Relaxed structures from a DFT study of Re on Ga's site in Ga7AlAs8 (F-43m)

They can include metastable forms and reference structures, such as a clean host or a free molecule. Learned potentials proposed many of the starting structures, and made any amorphous part.

A periodic cell (Al4As32Ga27Re, charge +2, net moment 2 μB), relaxed in HSE06:
64
Lattice="0 11.3396 0 -11.3396 0 0 0 0 11.3396" pbc="T T T"
Ga -8.485 2.855 0.042
Al -0.011 5.667 0.006
Ga -2.859 8.481 0.03
Al -5.673 11.329 0.006
Re -0.034 11.306 0.026
As -7.073 1.417 1.412
As -1.39 1.411 1.388
As -9.922 4.266 1.412
As -4.25 4.253 1.421
As -7.087 7.089 1.421
As -1.419 7.081 1.415
As -9.929 9.95 1.387
As -4.259 9.921 1.415
Ga -5.668 2.843 2.836
Ga -8.497 5.671 2.836
Ga -2.843 5.678 2.838
Ga -5.662 8.497 2.838
Ga -8.477 0.054 2.86
Ga -11.286 2.863 2.86
Ga -0.034 8.482 2.854
Ga -2.858 11.306 2.854
As -4.252 1.423 4.248
As -7.085 4.255 4.249
As -1.425 4.253 4.246
As -9.917 7.088 4.248
As -7.086 9.915 4.246
As -9.933 1.407 4.269
As -4.263 7.077 4.258
As -1.419 9.921 4.254
Ga -5.675 0.008 5.672
Ga -8.5 2.84 5.661
Ga -2.84 2.843 5.664
Ga -11.331 5.665 5.671
Al -5.676 5.664 5.671
Ga -8.497 8.5 5.664
Ga -2.843 8.497 5.656
Al -0.011 11.329 5.669
As -7.099 1.428 7.094
As -1.416 1.418 7.069
As -9.912 4.241 7.094
As -4.254 4.255 7.081
As -7.085 7.086 7.081
As -1.425 7.09 7.082
As -9.922 9.924 7.069
As -4.25 9.914 7.082
Ga -2.864 0.054 8.473
Ga -5.666 2.84 8.496
Ga -0.046 2.855 8.481
Ga -8.5 5.674 8.496
Ga -2.84 5.671 8.492
Ga -11.286 8.475 8.473
Ga -5.668 8.5 8.492
Ga -8.485 11.294 8.481
As -4.273 1.408 9.928
As -7.099 4.241 9.908
As -1.417 4.266 9.918
As -9.932 7.067 9.928
As -4.252 7.087 9.912
As -7.074 9.923 9.918
As -1.394 9.946 9.922
As -9.994 1.346 9.991
Ga -2.864 2.862 11.282
Ga -5.675 5.665 11.328
Ga -8.477 8.476 11.282

A periodic cell (Al4As32Ga27Re), relaxed in HSE06 with forces of up to 0.16 eV/Å left:
64
Lattice="0 11.3396 0 -11.3396 0 0 0 0 11.3396" pbc="T T T"
Ga -8.511 2.829 0.003
Al -0.009 5.664 0.003
Al -5.676 11.331 0.003
Re 0 11.338 0.001
As -7.083 1.417 1.413
As -1.386 1.373 1.379
As -9.923 4.256 1.413
As -4.247 4.251 1.41
As -7.09 7.093 1.41
As -1.419 7.088 1.414
As -4.252 9.922 1.414
As -9.967 9.953 1.38
Ga -8.515 0.013 2.825
Ga -11.328 2.824 2.825
Ga -5.67 2.836 2.827
Ga -8.505 5.67 2.827
Ga -2.835 5.674 2.832
Ga -5.666 8.505 2.831
Ga -0.003 8.498 2.837
Ga -2.841 11.337 2.837
As -1.413 4.248 4.242
As -7.087 4.253 4.248
As -7.091 9.927 4.242
As -1.419 9.92 4.249
As -9.932 1.407 4.26
As -4.256 1.421 4.251
As -9.919 7.084 4.252
As -4.26 7.081 4.255
Ga -5.677 0.005 5.67
Ga -8.508 2.832 5.662
Ga -2.831 2.835 5.665
Ga -11.335 5.663 5.67
Al -5.674 5.665 5.672
Ga -8.504 8.509 5.666
Ga -2.836 8.503 5.662
Al -0.01 11.331 5.672
As -7.095 1.421 7.09
As -1.417 1.418 7.082
As -9.919 4.246 7.089
As -4.252 4.251 7.084
As -7.088 7.088 7.084
As -1.412 7.092 7.085
As -9.922 9.923 7.081
As -4.248 9.927 7.084
Ga -2.831 0.01 8.51
Ga -5.667 2.831 8.505
Ga -0.006 2.831 8.505
Ga -8.508 5.673 8.505
Ga -2.832 5.672 8.5
Ga -11.329 8.51 8.511
Ga -5.668 8.508 8.5
Ga -8.509 11.333 8.506
As -4.262 1.407 9.928
As -7.095 4.244 9.916
As -1.418 4.256 9.917
As -9.933 7.077 9.927
As -4.257 7.083 9.916
As -7.084 9.921 9.917
As -9.959 1.381 9.953
As -1.383 9.957 9.965
Ga -2.831 2.826 11.324
Ga -5.677 5.663 11.331
Ga -8.514 8.508 11.324
Ga -2.841 8.499 11.337

A periodic cell (Al4As32Ga27Re, charge -1, net moment 1 μB), relaxed in HSE06 with forces of up to 0.16 eV/Å left:
64
Lattice="0 11.3396 0 -11.3396 0 0 0 0 11.3396" pbc="T T T"
Ga -2.813 2.798 0.013
Al -0.012 5.661 0.008
Ga -8.542 8.527 0.013
Al -5.679 11.328 0.008
As -1.375 1.306 1.371
As -7.094 1.413 1.417
As -9.927 4.246 1.417
As -4.249 4.246 1.407
As -7.094 7.091 1.406
As -1.421 7.089 1.417
As -4.251 9.919 1.417
As -10.033 9.964 1.371
Ga -2.84 0.008 2.836
Ga -5.674 2.832 2.829
Ga -0.018 2.799 2.808
Ga -8.508 5.666 2.829
Ga -2.833 5.668 2.829
Ga -11.332 8.499 2.836
Ga -5.672 8.506 2.829
Ga -8.541 11.322 2.808
As -1.411 4.246 4.245
As -7.093 9.928 4.245
As -1.421 9.918 4.247
As -9.937 1.403 4.252
As -4.263 1.423 4.259
As -7.09 4.25 4.251
As -9.916 7.077 4.259
As -4.258 7.082 4.253
Ga -5.672 0.007 5.668
Ga -8.515 2.825 5.658
Ga -2.834 2.832 5.67
Ga -11.333 5.668 5.668
Al -5.674 5.666 5.669
Ga -8.508 8.506 5.67
Ga -2.834 8.506 5.667
Al -0.012 11.328 5.673
As -7.082 1.427 7.079
As -1.421 1.412 7.089
As -9.913 4.257 7.079
As -4.256 4.251 7.085
As -7.089 7.083 7.085
As -1.411 7.091 7.09
As -9.928 9.919 7.089
As -4.249 9.928 7.09
Ga -8.494 0.003 8.489
Ga -11.337 2.846 8.489
Ga -5.662 2.826 8.511
Ga -8.514 5.678 8.511
Ga -2.834 5.665 8.504
Ga -5.675 8.506 8.504
Ga -0.017 8.527 8.537
Ga -2.813 11.323 8.537
As -4.258 1.402 9.934
As -9.888 1.452 9.881
As -1.421 4.246 9.923
As -7.083 4.257 9.91
As -9.938 7.082 9.934
As -4.262 7.078 9.912
As -7.094 9.919 9.924
As -1.375 9.965 10.028
Re -11.28 0.06 11.276
Ga -8.494 2.845 11.331
Ga -5.672 5.668 11.328
Ga -2.839 8.501 11.327

A periodic cell (Al4As32Ga27Re, charge -2), relaxed in HSE06:
64
Lattice="0 11.3396 0 -11.3396 0 0 0 0 11.3396" pbc="T T T"
Ga -8.477 2.849 0.014
Ga -2.795 2.762 0.035
Al -0.006 5.656 0.005
Ga -8.564 8.531 0.035
Al -5.669 11.32 0.005
As -1.323 1.245 1.323
As -10.081 10.003 1.323
As -7.091 1.394 1.424
As -9.932 4.235 1.424
As -4.243 4.238 1.403
As -7.088 7.083 1.403
As -1.416 7.085 1.415
As -4.241 9.91 1.416
Ga -2.814 0.019 2.813
Ga -5.671 2.823 2.829
Ga -0.035 2.763 2.795
Ga -8.503 5.654 2.829
Ga -2.827 5.658 2.826
Ga -11.308 8.512 2.813
Ga -5.668 8.499 2.826
Ga -8.563 11.291 2.795
As -4.248 1.422 4.247
As -1.403 4.238 4.242
As -9.904 7.078 4.247
As -7.088 9.923 4.243
As -1.417 9.909 4.24
As -9.926 1.4 4.256
As -7.088 4.238 4.252
As -4.255 7.071 4.254
Ga -5.654 0.002 5.654
Ga -8.51 2.815 5.668
Ga -2.83 2.823 5.67
Ga -11.325 5.672 5.653
Al -5.671 5.655 5.67
Ga -8.503 8.495 5.67
Ga -2.827 8.499 5.668
Al -0.006 11.32 5.668
As -7.069 1.407 7.069
As -1.425 1.394 7.089
As -4.253 4.238 7.087
As -9.919 4.258 7.068
As -7.088 7.073 7.087
As -1.404 7.083 7.088
As -9.932 9.9 7.089
As -4.243 9.923 7.088
Ga -5.668 2.815 8.51
Ga -0.016 2.85 8.475
Ga -8.51 5.657 8.51
Ga -2.83 5.654 8.503
Ga -5.671 8.496 8.502
Ga -8.477 11.309 8.475
Ga -0.035 8.531 8.563
Ga -2.795 11.291 8.563
As -9.796 1.531 9.792
As -4.256 1.399 9.926
As -1.426 4.235 9.931
As -7.068 4.257 9.92
As -9.927 7.07 9.926
As -4.247 7.079 9.904
As -7.091 9.9 9.931
As -1.321 10.005 10.08
Re -11.18 0.146 11.182
Ga -5.654 5.672 11.325
Ga -2.812 8.514 11.307

A periodic cell (Al4As32Ga27Re, charge +4), relaxed in HSE06:
64
Lattice="0 11.3396 0 -11.3396 0 0 0 0 11.3396" pbc="T T T"
Ga -5.65 5.689 0.004
Al -0.014 5.675 0.011
Al -5.665 11.326 0.011
Re -0.051 11.289 0.044
Ga -8.418 2.922 0.09
Ga -2.867 8.473 0.058
As -7.067 1.405 1.415
As -1.38 1.388 1.375
As -4.249 4.248 1.423
As -9.935 4.272 1.415
As -7.092 7.091 1.422
As -1.431 7.063 1.427
As -4.277 9.908 1.427
As -9.952 9.96 1.375
Ga -5.667 2.857 2.837
Ga -8.483 5.673 2.837
Ga -8.463 0.059 2.878
Ga -11.281 2.876 2.878
Ga -2.856 5.676 2.852
Ga -5.664 8.484 2.852
Ga -0.061 8.473 2.862
Ga -2.867 11.279 2.862
As -4.245 1.433 4.241
As -1.427 4.249 4.245
As -7.08 4.26 4.245
As -9.907 7.095 4.241
As -7.091 9.913 4.246
As -9.942 1.398 4.267
As -4.272 7.068 4.266
As -1.431 9.909 4.271
Ga -8.492 2.848 5.635
Ga -0.008 5.691 5.648
Ga -5.649 11.332 5.648
Ga -2.84 2.857 5.663
Al -5.679 5.662 5.674
Ga -8.483 8.5 5.663
Ga -2.856 8.484 5.658
Al -0.015 11.325 5.66
As -7.09 1.441 7.084
As -1.419 1.404 7.063
As -9.899 4.25 7.084
As -4.25 4.26 7.075
As -7.08 7.091 7.075
As -1.428 7.092 7.087
As -9.936 9.921 7.063
As -4.248 9.912 7.087
Ga -0.095 2.923 8.412
Ga -8.417 11.245 8.412
Ga -2.881 0.059 8.461
Ga -5.639 2.849 8.488
Ga -8.491 5.7 8.487
Ga -2.841 5.672 8.478
Ga -11.281 8.459 8.461
Ga -5.667 8.499 8.478
As -4.273 1.399 9.936
As -7.09 4.25 9.893
As -1.419 4.274 9.93
As -9.941 7.067 9.936
As -4.245 7.094 9.902
As -7.066 9.921 9.93
As -1.383 9.957 9.947
As -10.069 1.271 10.065
Ga -2.88 2.876 11.275
Ga -8.464 8.46 11.275

A periodic cell (Al4As32Ga27Re, charge +1, net moment 3 μB), relaxed in HSE06:
64
Lattice="0 11.3396 0 -11.3396 0 0 0 0 11.3396" pbc="T T T"
Ga -8.479 2.861 0.004
Al -0.013 5.664 0.009
Ga -2.865 8.475 0.024
Al -5.676 11.327 0.009
As -1.415 1.35 1.413
As -7.084 1.42 1.406
As -4.246 4.242 1.414
As -9.92 4.256 1.406
As -7.098 7.094 1.414
As -1.425 7.077 1.42
As -9.99 9.925 1.413
As -4.263 9.915 1.42
Ga -8.506 0.035 2.832
Ga -11.305 2.834 2.832
Ga -5.671 2.834 2.833
Ga -8.506 5.669 2.833
Ga -2.841 5.667 2.838
Ga -5.673 8.498 2.838
Ga -0.029 8.473 2.862
Ga -2.867 11.311 2.862
As -1.418 4.241 4.243
As -7.086 4.254 4.245
As -7.098 9.922 4.243
As -9.935 1.404 4.264
As -4.261 1.421 4.257
As -9.919 7.079 4.257
As -4.261 7.078 4.257
As -1.425 9.915 4.258
Ga -5.673 0.007 5.669
Ga -8.502 2.838 5.657
Ga -2.838 2.834 5.668
Ga -11.332 5.667 5.669
Al -5.675 5.664 5.671
Ga -8.505 8.502 5.668
Ga -2.842 8.498 5.668
Al -0.014 11.326 5.671
As -7.082 1.43 7.077
As -1.411 1.42 7.08
As -9.91 4.258 7.077
As -4.251 4.255 7.082
As -7.085 7.089 7.082
As -1.418 7.093 7.093
As -9.92 9.929 7.08
As -4.246 9.922 7.093
Ga -2.835 0.035 8.501
Ga -5.662 2.837 8.499
Ga -0.009 2.862 8.473
Ga -8.503 5.678 8.498
Ga -2.838 5.669 8.502
Ga -11.305 8.504 8.501
Ga -5.671 8.502 8.502
Ga -8.478 11.331 8.473
As -9.907 1.432 9.9
As -4.268 1.405 9.931
As -7.082 4.258 9.906
As -1.411 4.256 9.916
As -9.935 7.072 9.931
As -4.261 7.079 9.915
As -7.084 9.929 9.916
As -1.414 9.925 9.983
Re -11.319 0.021 11.315
Ga -2.835 2.833 11.301
Ga -5.673 5.667 11.329
Ga -8.507 8.505 11.301

A periodic cell (Al4As32Ga27Re, charge +1, net moment 1 μB), relaxed in HSE06 with forces of up to 0.11 eV/Å left:
64
Lattice="0 11.3396 0 -11.3396 0 0 0 0 11.3396" pbc="T T T"
Ga -8.501 2.839 0.025
Al -0.012 5.665 0.009
Ga -2.846 8.494 0.019
Al -5.675 11.328 0.009
Re -0.023 11.317 0.017
As -7.079 1.416 1.416
As -1.393 1.39 1.385
As -4.244 4.249 1.416
As -9.924 4.261 1.415
As -7.091 7.096 1.416
As -1.417 7.086 1.419
As -9.95 9.947 1.385
As -4.254 9.923 1.419
Ga -8.499 0.029 2.842
Ga -11.311 2.841 2.842
Ga -5.67 2.84 2.83
Ga -8.5 5.67 2.83
Ga -2.838 5.673 2.837
Ga -5.666 8.502 2.837
Ga -0.012 8.488 2.85
Ga -2.852 11.328 2.85
As -7.085 4.255 4.249
As -1.417 4.252 4.246
As -7.088 9.923 4.246
As -1.42 9.92 4.249
As -9.932 1.408 4.264
As -4.26 1.425 4.257
As -9.915 7.08 4.257
As -4.261 7.079 4.253
Ga -5.679 0.007 5.676
Ga -8.502 2.838 5.661
Ga -2.837 2.844 5.666
Ga -11.333 5.661 5.676
Al -5.674 5.666 5.668
Ga -8.496 8.502 5.666
Ga -2.84 8.499 5.657
Al -0.012 11.328 5.671
As -7.099 1.426 7.095
As -1.419 1.421 7.072
As -9.914 4.241 7.095
As -4.257 4.256 7.083
As -7.084 7.083 7.083
As -1.418 7.093 7.08
As -9.919 9.921 7.072
As -4.246 9.922 7.08
Ga -2.847 0.033 8.488
Ga -5.664 2.834 8.501
Ga -0.021 2.836 8.499
Ga -8.506 5.676 8.501
Ga -2.833 5.672 8.491
Ga -11.307 8.492 8.488
Ga -5.668 8.506 8.491
Ga -8.504 11.318 8.499
As -4.269 1.404 9.93
As -7.099 4.241 9.91
As -1.416 4.265 9.914
As -9.936 7.071 9.93
As -4.25 7.089 9.91
As -7.075 9.924 9.914
As -1.383 9.957 9.925
As -9.982 1.358 9.966
Ga -2.849 2.848 11.29
Ga -5.674 5.665 11.33
Ga -8.492 8.491 11.29

A periodic cell (Al4As32Ga27Re, charge +2, net moment 2 μB), relaxed in DD-RSH-CAM:
64
Lattice="0 11.3396 0 -11.3396 0 0 0 0 11.3396" pbc="T T T"
Ga -8.49 2.849 0.037
Al -0.012 5.665 0.007
Ga -2.855 8.485 0.027
Al -5.674 11.328 0.007
Re -0.038 11.301 0.03
As -7.072 1.417 1.408
As -1.387 1.413 1.385
As -9.923 4.268 1.408
As -4.25 4.253 1.421
As -7.087 7.09 1.42
As -1.415 7.081 1.411
As -4.259 9.924 1.412
As -9.927 9.952 1.385
Ga -5.668 2.841 2.835
Ga -8.498 5.672 2.836
Ga -2.842 5.679 2.837
Ga -5.662 8.498 2.837
Ga -8.478 0.054 2.858
Ga -11.285 2.862 2.858
Ga -0.031 8.485 2.85
Ga -2.855 11.309 2.85
As -4.251 1.422 4.247
As -7.083 4.257 4.25
As -1.424 4.253 4.245
As -9.918 7.089 4.247
As -7.087 9.915 4.246
As -9.936 1.404 4.272
As -4.267 7.074 4.261
As -1.416 9.924 4.254
Ga -5.676 0.01 5.672
Ga -8.501 2.84 5.662
Ga -2.84 2.842 5.664
Ga -11.33 5.664 5.672
Al -5.677 5.663 5.673
Ga -8.498 8.5 5.664
Ga -2.842 8.498 5.656
Al -0.012 11.328 5.67
As -7.102 1.428 7.096
As -1.412 1.417 7.068
As -9.913 4.239 7.097
As -4.255 4.256 7.079
As -7.083 7.085 7.079
As -1.425 7.09 7.083
As -9.923 9.928 7.067
As -4.249 9.915 7.082
Ga -2.863 0.054 8.474
Ga -5.667 2.839 8.497
Ga -0.041 2.849 8.487
Ga -8.501 5.673 8.496
Ga -2.84 5.672 8.494
Ga -11.285 8.477 8.474
Ga -5.668 8.5 8.494
Ga -8.491 11.299 8.487
As -4.277 1.404 9.932
As -7.101 4.239 9.909
As -1.413 4.268 9.919
As -9.936 7.063 9.932
As -4.251 7.089 9.913
As -7.072 9.927 9.919
As -1.391 9.948 9.921
As -10.001 1.339 9.998
Ga -2.862 2.861 11.282
Ga -5.675 5.664 11.326
Ga -8.479 8.478 11.282

A periodic cell (Al4As32Ga27Re), relaxed in DD-RSH-CAM:
64
Lattice="0 11.3396 0 -11.3396 0 0 0 0 11.3396" pbc="T T T"
Al -0.007 5.662 0.003
Ga -2.839 8.501 0.001
Al -5.678 11.332 0.003
Re -0.016 11.324 0.009
As -7.082 1.417 1.41
As -1.384 1.38 1.381
As -9.923 4.258 1.41
As -4.248 4.251 1.412
As -7.088 7.092 1.412
As -1.415 7.081 1.411
As -4.259 9.925 1.411
As -9.96 9.956 1.38
Ga -8.511 0.013 2.83
Ga -11.327 2.829 2.83
Ga -5.669 2.835 2.828
Ga -8.504 5.67 2.828
Ga -2.837 5.676 2.833
Ga -5.664 8.502 2.833
Ga -0.005 8.502 2.834
Ga -2.838 11.335 2.834
As -4.252 1.42 4.248
As -7.084 4.255 4.25
As -1.417 4.251 4.244
As -9.92 7.088 4.248
As -7.088 9.923 4.244
As -9.933 1.407 4.265
As -4.266 7.074 4.261
As -1.415 9.925 4.254
Ga -5.673 0.005 5.67
Ga -8.506 2.834 5.663
Ga -2.833 2.836 5.666
Ga -11.335 5.666 5.67
Al -5.678 5.662 5.673
Ga -8.504 8.507 5.666
Ga -2.837 8.502 5.659
Al -0.007 11.332 5.673
As -7.093 1.42 7.088
As -1.414 1.417 7.078
As -9.919 4.247 7.088
As -4.255 4.256 7.08
As -7.084 7.085 7.08
As -1.417 7.092 7.084
As -9.923 9.926 7.078
As -4.248 9.923 7.084
Ga -2.835 0.014 8.507
Ga -5.668 2.834 8.501
Ga -0.003 2.828 8.507
Ga -8.506 5.672 8.501
Ga -2.832 5.67 8.5
Ga -11.326 8.505 8.507
Ga -5.67 8.507 8.5
Ga -8.511 11.337 8.507
As -4.27 1.407 9.929
As -7.093 4.247 9.915
As -1.414 4.258 9.919
As -9.933 7.07 9.929
As -4.252 7.088 9.916
As -7.082 9.926 9.919
As -9.968 1.372 9.964
As -1.386 9.953 9.954
Ga -8.511 2.829 11.338
Ga -2.834 2.828 11.322
Ga -5.673 5.666 11.331
Ga -8.512 8.505 11.322

A periodic cell (Al4As32Ga27Re, charge -1, net moment 1 μB), relaxed in DD-RSH-CAM:
64
Lattice="0 11.3396 0 -11.3396 0 0 0 0 11.3396" pbc="T T T"
Ga -2.816 2.797 0.011
Al -0.01 5.66 0.006
Ga -8.542 8.524 0.012
Al -5.679 11.329 0.006
As -1.374 1.315 1.37
As -7.093 1.409 1.412
As -9.931 4.247 1.412
As -4.249 4.246 1.409
As -7.094 7.09 1.409
As -1.418 7.082 1.414
As -4.257 9.921 1.414
As -10.025 9.966 1.37
Ga -2.836 0.006 2.831
Ga -5.675 2.829 2.828
Ga -0.015 2.798 2.812
Ga -8.511 5.665 2.828
Ga -2.837 5.668 2.832
Ga -11.334 8.504 2.831
Ga -5.671 8.503 2.832
Ga -8.542 11.324 2.812
As -1.413 4.246 4.245
As -7.094 9.926 4.245
As -9.935 1.404 4.263
As -4.256 1.422 4.252
As -7.087 4.253 4.25
As -9.918 7.084 4.252
As -4.266 7.074 4.261
As -1.419 9.921 4.253
Ga -5.668 0.006 5.663
Ga -8.51 2.83 5.662
Ga -2.833 2.83 5.67
Ga -11.334 5.672 5.663
Al -5.679 5.661 5.674
Ga -8.51 8.507 5.67
Ga -2.837 8.503 5.667
Al -0.01 11.329 5.675
As -7.079 1.422 7.075
As -1.417 1.409 7.088
As -9.918 4.261 7.075
As -4.255 4.254 7.082
As -7.086 7.085 7.082
As -1.413 7.09 7.09
As -9.931 9.923 7.088
As -4.25 9.926 7.09
Ga -8.495 0.006 8.491
Ga -11.334 2.845 8.491
Ga -5.667 2.83 8.506
Ga -8.51 5.673 8.506
Ga -2.833 5.665 8.506
Ga -5.674 8.507 8.506
Ga -0.016 8.524 8.537
Ga -2.816 11.324 8.537
As -9.895 1.444 9.889
As -4.267 1.404 9.931
As -1.417 4.247 9.926
As -7.079 4.26 9.915
As -9.936 7.072 9.931
As -4.255 7.084 9.914
As -7.093 9.922 9.926
As -1.373 9.967 10.02
Re -11.289 0.051 11.285
Ga -8.496 2.844 11.329
Ga -5.667 5.672 11.33
Ga -2.834 8.505 11.33

A periodic cell (Al4As32Ga27Re, charge -2), relaxed in DD-RSH-CAM:
64
Lattice="0 11.3396 0 -11.3396 0 0 0 0 11.3396" pbc="T T T"
Ga -8.478 2.848 0.017
Ga -2.792 2.759 0.038
Al -0.006 5.657 0.005
Ga -8.567 8.533 0.038
Al -5.669 11.32 0.005
As -1.318 1.239 1.318
As -10.087 10.008 1.318
As -7.088 1.389 1.422
As -9.937 4.237 1.423
As -4.242 4.237 1.402
As -7.089 7.083 1.403
As -1.414 7.082 1.413
As -4.243 9.912 1.413
Ga -2.811 0.019 2.81
Ga -5.672 2.822 2.828
Ga -0.038 2.76 2.792
Ga -8.504 5.654 2.828
Ga -2.827 5.657 2.827
Ga -11.307 8.515 2.81
Ga -5.669 8.499 2.827
Ga -8.566 11.288 2.792
As -4.245 1.421 4.244
As -1.403 4.236 4.242
As -9.905 7.081 4.244
As -7.089 9.923 4.242
As -1.415 9.912 4.242
As -9.929 1.397 4.258
As -7.085 4.24 4.254
As -4.258 7.067 4.258
Ga -5.653 0.002 5.652
Ga -8.511 2.815 5.669
Ga -2.829 2.822 5.67
Ga -11.325 5.673 5.652
Al -5.672 5.654 5.671
Ga -8.504 8.496 5.67
Ga -2.827 8.499 5.669
Al -0.007 11.319 5.667
As -7.069 1.405 7.069
As -1.423 1.39 7.087
As -4.255 4.24 7.085
As -9.921 4.257 7.068
As -7.085 7.071 7.085
As -1.403 7.083 7.089
As -9.936 9.902 7.087
As -4.243 9.923 7.089
Ga -5.669 2.815 8.511
Ga -0.019 2.849 8.476
Ga -8.511 5.656 8.511
Ga -2.83 5.654 8.504
Ga -5.672 8.497 8.504
Ga -8.478 11.306 8.477
Ga -0.038 8.533 8.566
Ga -2.792 11.288 8.566
As -9.792 1.534 9.789
As -4.258 1.396 9.929
As -1.424 4.237 9.936
As -7.069 4.257 9.922
As -9.93 7.068 9.929
As -4.244 7.082 9.904
As -7.088 9.902 9.936
As -1.316 10.01 10.086
Re -11.174 0.152 11.176
Ga -5.652 5.674 11.325
Ga -2.809 8.517 11.306

A periodic cell (Al4As32Ga27Re, charge +4), relaxed in DD-RSH-CAM:
64
Lattice="0 11.3396 0 -11.3396 0 0 0 0 11.3396" pbc="T T T"
Ga -5.649 5.691 0.003
Al -0.015 5.672 0.012
Ga -2.862 8.478 0.05
Al -5.668 11.325 0.012
Re -0.046 11.294 0.039
Ga -8.431 2.909 0.076
As -7.069 1.403 1.411
As -1.376 1.384 1.371
As -4.248 4.245 1.421
As -9.937 4.271 1.411
As -7.095 7.091 1.421
As -1.429 7.062 1.424
As -4.278 9.911 1.424
As -9.956 9.964 1.371
Ga -5.67 2.856 2.834
Ga -8.484 5.67 2.834
Ga -8.471 0.053 2.87
Ga -11.286 2.869 2.87
Ga -2.855 5.678 2.851
Ga -5.662 8.485 2.851
Ga -0.053 8.478 2.857
Ga -2.862 11.287 2.857
As -4.244 1.436 4.241
As -1.426 4.246 4.244
As -7.078 4.262 4.247
As -9.904 7.095 4.241
As -7.094 9.914 4.244
As -9.948 1.392 4.269
As -4.277 7.063 4.271
As -1.428 9.911 4.271
Ga -8.494 2.846 5.631
Ga -0.007 5.692 5.647
Ga -5.648 11.332 5.647
Ga -2.836 2.856 5.666
Al -5.681 5.659 5.676
Ga -8.484 8.504 5.666
Ga -2.855 8.485 5.657
Al -0.015 11.324 5.663
As -7.093 1.441 7.087
As -1.415 1.402 7.065
As -9.899 4.247 7.087
As -4.251 4.263 7.073
As -7.077 7.089 7.073
As -1.426 7.093 7.089
As -9.938 9.925 7.065
As -4.247 9.914 7.089
Ga -0.079 2.909 8.426
Ga -8.431 11.261 8.426
Ga -2.873 0.053 8.469
Ga -5.635 2.847 8.489
Ga -8.493 5.704 8.489
Ga -2.837 5.67 8.479
Ga -11.287 8.466 8.469
Ga -5.67 8.503 8.48
As -4.275 1.393 9.942
As -7.093 4.247 9.894
As -1.414 4.272 9.932
As -9.947 7.065 9.942
As -4.246 7.094 9.899
As -7.068 9.925 9.932
As -1.379 9.961 9.953
As -10.06 1.28 10.057
Ga -2.873 2.868 11.281
Ga -8.472 8.467 11.281

A periodic cell (Al4As32Ga27Re, charge +4), relaxed in DD-RSH-CAM:
64
Lattice="0 11.3396 0 -11.3396 0 0 0 0 11.3396" pbc="T T T"
Ga -5.655 5.685 0.001
Al -0.005 5.664 0.001
Ga -2.852 8.488 0.03
Al -5.675 11.335 0.001
Re -0.033 11.307 0.028
Ga -8.471 2.868 0.052
As -7.07 1.411 1.414
As -1.392 1.407 1.388
As -4.249 4.24 1.418
As -9.928 4.27 1.415
As -7.1 7.091 1.418
As -1.424 7.066 1.42
As -9.933 9.947 1.388
As -4.273 9.915 1.42
Ga -5.672 2.849 2.832
Ga -8.491 5.668 2.832
Ga -2.846 5.683 2.842
Ga -5.657 8.494 2.842
Ga -0.034 8.489 2.847
Ga -2.851 11.306 2.847
Ga -8.482 0.053 2.854
Ga -11.287 2.858 2.854
As -4.251 1.429 4.247
As -1.422 4.24 4.245
As -9.911 7.089 4.247
As -7.1 9.918 4.245
As -9.941 1.399 4.272
As -7.081 4.259 4.253
As -4.274 7.066 4.27
As -1.425 9.915 4.269
Ga -8.498 2.842 5.637
Ga -2.836 2.849 5.668
Al -5.681 5.659 5.676
Ga -0.006 5.686 5.652
Ga -8.491 8.504 5.668
Ga -2.846 8.494 5.654
Ga -5.654 11.334 5.652
Al -0.006 11.334 5.671
As -7.104 1.429 7.098
As -1.419 1.411 7.066
As -9.911 4.235 7.098
As -4.258 4.259 7.077
As -7.081 7.082 7.077
As -1.423 7.091 7.096
As -9.929 9.921 7.066
As -4.249 9.917 7.096
Ga -2.859 0.053 8.479
Ga -5.643 2.842 8.494
Ga -0.055 2.869 8.466
Ga -8.498 5.697 8.494
Ga -2.836 5.668 8.487
Ga -11.287 8.481 8.479
Ga -5.672 8.503 8.487
Ga -8.471 11.285 8.466
As -4.277 1.4 9.935
As -7.104 4.236 9.907
As -1.419 4.269 9.924
As -9.94 7.063 9.935
As -4.252 7.088 9.907
As -7.07 9.921 9.924
As -1.393 9.946 9.929
As -10.004 1.336 10
Ga -2.858 2.858 11.283
Ga -8.482 8.481 11.283

A periodic cell (Al4As32Ga27Re, charge +1, net moment 3 μB), relaxed in DD-RSH-CAM:
64
Lattice="0 11.3396 0 -11.3396 0 0 0 0 11.3396" pbc="T T T"
Ga -8.481 2.858 -0.001
Al -0.014 5.662 0.009
Ga -2.865 8.475 0.024
Al -5.678 11.326 0.009
As -1.415 1.348 1.413
As -7.083 1.419 1.402
As -4.245 4.241 1.413
As -9.921 4.257 1.402
As -7.099 7.095 1.413
As -1.422 7.075 1.417
As -9.992 9.925 1.413
As -4.265 9.918 1.417
Ga -8.508 0.035 2.829
Ga -11.305 2.832 2.829
Ga -5.671 2.833 2.832
Ga -8.507 5.669 2.832
Ga -2.841 5.666 2.837
Ga -5.674 8.498 2.837
Ga -0.028 8.474 2.861
Ga -2.866 11.311 2.861
As -1.417 4.24 4.242
As -7.083 4.256 4.246
As -7.1 9.922 4.242
As -9.939 1.401 4.267
As -4.26 1.421 4.256
As -9.919 7.08 4.256
As -4.265 7.075 4.26
As -1.422 9.918 4.26
Ga -5.672 0.007 5.668
Ga -8.503 2.837 5.657
Ga -2.837 2.833 5.668
Ga -11.332 5.668 5.668
Al -5.677 5.663 5.672
Ga -8.507 8.502 5.668
Ga -2.841 8.498 5.668
Al -0.014 11.326 5.673
As -7.081 1.43 7.076
As -1.407 1.419 7.078
As -9.91 4.259 7.076
As -4.253 4.257 7.08
As -7.083 7.087 7.08
As -1.418 7.095 7.095
As -9.921 9.934 7.078
As -4.245 9.922 7.094
Ga -2.833 0.035 8.503
Ga -5.663 2.837 8.499
Ga -0.004 2.86 8.476
Ga -8.504 5.678 8.499
Ga -2.837 5.669 8.503
Ga -11.305 8.507 8.503
Ga -5.671 8.503 8.502
Ga -8.48 11.336 8.476
As -9.909 1.431 9.901
As -4.27 1.401 9.935
As -7.082 4.259 9.906
As -1.407 4.257 9.917
As -9.939 7.069 9.935
As -4.26 7.08 9.915
As -7.082 9.933 9.917
As -1.415 9.925 9.985
Re -11.32 0.019 11.316
Ga -2.832 2.831 11.302
Ga -5.672 5.668 11.329
Ga -8.509 8.508 11.302
